HSE predicts that LiGaMo2O8 (#2) (-3.6% biaxial strain in the (010) plane) has a calculated electronic band gap of 4.59 eV.
DFT-LDA gives ReWS4 (#187) a DOS near EF (about ±0.2 eV) of 0.586 states/eV per atom.